Computed values

compound  symmetry  theory  reflectance (450 nm) [%]  reflectance (550 nm) [%]  reflectance (633 nm) [%]  reflectance (650 nm) [%]
YZrRhCu  F4̄3m, No. 216  r²SCAN  34  47  49  49